Simulation summary

DD-r²SCANH with spin-orbit coupling gives silicon monoselenide [Cmc21] a calculated band-gap energy of 1.11 eV.

r²SCAN+rVV10 gives BeAu2SiTe4 [I-4] a calculated band-gap energy of 0.60 eV.

HSE06 predicts that otavite (cadmium carbonate) has a calculated smallest direct band-gap energy Eg,dir of 5.57 eV.

r²SCAN+U+rVV10 gives Ca2PN3 [Cmce] a bulk modulus K of 133 GPa.

Boltzmann equation in r²SCAN gives TbMoO4Cl [C2/m] a fractional contribution of intermode tunnelling to κph at T = 300 K from the phonon Boltzmann equation in r2SCAN of 15.94 %, a r2SCAN Boltzmann-transport lattice thermal conductivity anisotropy (highest/lowest direction) at 300 K of 1.32, a κ_lat along the lowest-conductivity axis (T = 300 K, BTE, r²SCAN) of 1.82 W/m·K, an average relative linewidth ⟨Γ/ω⟩ at 300 K from the r2SCAN phonon Boltzmann equation of 4.35 % and an average κL (r2SCAN, 300 K) of 2.04 W/m·K.

r²SCAN gives ZnInON (0 1 0) [Pca21] a VBM depth below vacuum of 5.73 eV.

r²SCAN predicts that Zr5Al4 [P63/mcm] has a spectral width of the hyperbolic region of 0.00 eV, a chroma C* of 5, a L* value of 77, a CIE a* of 1, a color coordinate b* of 5 and a lowest of the three principal plasma energies of 2.21 eV.

r²SCAN predicts that AuCu3-type PuPb3 has a maximum local magnetic moment of 5.41 μB, a magnetic polarization J of 0.00 T, a magnitude of the spin polarization at the Fermi level of 0.00 % and a min(E_non-FM) − EFM of -48 meV per magnetic atom.